| Crystal | Space group | Case | Method | Remark | Result |
|---|---|---|---|---|---|
| monoclinic ZrO2 | - | Pb_Zr defect, ground-state configuration in each charge state | HSE06 | the supercell may bias an open shell's anisotropy; not checked against measurements | change in formation energy per unit tensile biaxial strain in the (001) plane for charge state +1 with the Fermi level at the valence band maximum -41 meV/%; strain derivative of the defect formation energy under uniaxial tension along [100], charge state +1, Fermi level at the VBM -11 meV/% |
| o-HfO2 | Pca2_1 | Mg_Hf-C_O complex, ground-state configuration in each charge state | r2SCAN | the supercell may bias an open shell's anisotropy; not checked against measurements | change in formation energy per unit tensile biaxial strain in the (001) plane for charge state +1 with the Fermi level at the valence band maximum -31 meV/%; strain derivative of the defect formation energy under uniaxial tension along [100], charge state +1, Fermi level at the VBM 33 meV/% |
| β-Si3N4 | - | V_N-C_N complex, ground-state configuration in each charge state | r2SCAN | the supercell may bias an open shell's anisotropy; not checked against measurements | change in formation energy per unit tensile biaxial strain in the (001) plane for charge state -1 with the Fermi level at the valence band maximum 4 meV/%; strain derivative of the defect formation energy for uniaxial stress along [100] (tensile strain positive), charge state -1, E_F at the VBM, minimum over defect orientations -115 meV/%; maximum strain derivative of the defect formation energy over orientations, uniaxial tension along [100], charge state -1, Fermi level at the VBM 107 meV/% |
| beta-Ga2O3 | - | Zn_Ga defect, ground-state configuration in each charge state | DD-r2SCAN | the supercell may bias an open shell's anisotropy; not checked against measurements | rate of change of formation energy with (001) in-plane biaxial tensile strain at charge 0 -61 meV/%; dE_f/dε (uniaxial stress ∥ [100], tensile ε > 0, q = 0) -9 meV/% |
| ZnGaInO4 | P2/m | Si_Ga-Li_Zn complex, cation-ordered structure, lowest-energy configuration for each charge state | HSE06 | the supercell may bias an open shell's anisotropy; not checked against measurements | change in formation energy per unit tensile biaxial strain in the (001) plane for charge state +1 with the Fermi level at the valence band maximum 194 meV/%; strain derivative of the defect formation energy under uniaxial tension along [100], charge state +1, Fermi level at the VBM 26 meV/% |
| α-Al2O3 | - | P_O defect, ground-state configuration in each charge state | DD-r2SCAN | the supercell may bias an open shell's anisotropy; not checked against measurements | rate of change of formation energy with (001) in-plane biaxial tensile strain at charge 0 -472 meV/%; strain sensitivity of the defect formation energy under [100] uniaxial tensile stress, signed minimum over orientations (q = 0) -188 meV/%; dE_f/dε for uniaxial stress ∥ [100] (ε > 0 in tension, q = 0, max. over orientations) -156 meV/% |
| α-quartz SiO2 | - | Pb_Si defect, ground-state configuration in each charge state | DD-r2SCAN | the supercell may bias an open shell's anisotropy; not checked against measurements | change in formation energy per unit tensile biaxial strain in the (001) plane for charge state -1 with the Fermi level at the valence band maximum -116 meV/%; strain derivative of the defect formation energy for uniaxial stress along [100] (tensile strain positive), charge state -1, E_F at the VBM, minimum over defect orientations -79 meV/%; maximum strain derivative of the defect formation energy over orientations, uniaxial tension along [100], charge state -1, Fermi level at the VBM 0 meV/% |
| bixbyite In2O3 | Ia-3 | Co_In defect, ground-state configuration in each charge state | DD-r2SCAN | the supercell may bias an open shell's anisotropy; not checked against measurements | lower bound over defect orientations of the formation energy change per unit tensile biaxial strain in the (001) plane, charge -1, Fermi level at VBM 35 meV/%; max. slope of formation energy vs. (001) biaxial tensile strain across orientational variants of the defect, q = -1, E_F = VBM 38 meV/%; strain derivative of the defect formation energy for uniaxial stress along [110] (tensile strain positive), charge state -1, E_F at the VBM, minimum over defect orientations 12 meV/%; maximum strain derivative of the defect formation energy over orientations, uniaxial tension along [110], charge state -1, Fermi level at the VBM 16 meV/% |